[r2SCAN+rVV10] glassy SiO₂ of low density, one H2 molecule, diffusion bottleneck of a single cell, in an Si8O8 ring, centered 2.79 Å from the closest atom of the guest-free glass, closest contact d(H–O) = 2.58 Å (remark: the glass is a bond-switching model): length of the hop over the barrier = 5.3 Å, largest net move of an atom of the glass in the hop over the barrier = 0.0 Å, barrier of that single hop from its shallower side (at coarser settings) = 0.06 eV, barrier of that single hop from its deeper side (at coarser settings) = 0.07 eV
[r2SCAN+rVV10] porous low-k organosilicate glass (SiCOH) with two methyl groups per three Si atoms (simulated as Si₂₇C₁₈O₄₅H₅₄), one Xe atom, diffusion bottleneck in a single cell, its center 2.98 Å from the closest atom of the guest-free glass, closest contact d(Xe–H) = 3.35 Å (remark: the glass is a bond-switching model): length of the hop over the barrier = 4.6 Å, largest net move of an atom of the glass in the hop over the barrier = 0.2 Å, barrier of that single hop from its shallower side (at coarser settings) = 0.07 eV, barrier of that single hop from its deeper side (at coarser settings) = 0.08 eV
[r2SCAN+rVV10] B- and P-doped silica glass with B:P:Si = 3:2:14 (simulated as Si₂₈B₆P₄O₇₅), one Ar atom, bottleneck ring of one model cell (5 Si, 1 B, 1 P, 7 O), center-to-nearest-atom distance 2.04 Å in the undisturbed glass, minimum contact distance 2.60 Å (Ar···O) (remark: the glass is a bond-switching model): length of the hop over the barrier = 4.9 Å, largest net move of an atom of the glass in the hop over the barrier = 0.5 Å, barrier of that single hop from its shallower side (at coarser settings) = 0.57 eV, barrier of that single hop from its deeper side (at coarser settings) = 1.16 eV
[r2SCAN+rVV10] organosilicate glass (SiCOH) with CH2 as a quarter of its bridges (modelled as Si32C16O48H32), one HF molecule, at one cell's bottleneck, in a ring of 7 Si, 1 C and 6 O atoms, centred 2 Å from the nearest atom of the undisturbed glass, closest contact H to O 1.45 Å (remark: the glass is a bond-switching model): length of the hop over the barrier = 3.8 Å, largest net move of an atom of the glass in the hop over the barrier = 0.5 Å, barrier of that single hop from its shallower side (at coarser settings) = 0.61 eV, barrier of that single hop from its deeper side (at coarser settings) = 0.62 eV